Q: What does r2SCAN+rVV10 give for (La, W) co-doped anatase TiO2 (2 La_Ti + 1 W_Ti in 8 f.u.) (relaxed to zero stress, lowest-energy configuration sampled, SG P1) (remark: not checked against measurements; the anatase cell is probably only metastable; the anatase cell is partly reconstructed; another form of the cell is lower in this method)?
A: The ECN of Ti is 4.6.